{"compound": "trigonal InScO3", "space_group": "P3m1", "system": "-2.4% biaxial strain in the (11-20) plane", "method": "DFT-PBEsol", "remark": "doubtful", "hole effective mass (harmonic mean over directions) [mₑ]": 1.224}
{"compound": "rhombohedral CdMgSn2O6", "space_group": "R3", "system": "-2.4% biaxial strain in the (11-20) plane", "method": "r²SCAN+D3(BJ)", "hole effective mass (harmonic mean over directions) [mₑ]": 2.123}